compound & space group & functional & magnetic moment [Bohr magnetons per atom] \\
\hline
Au$_{3}$Hf & No. 59 & DFT (r2SCAN) & 0.00 \\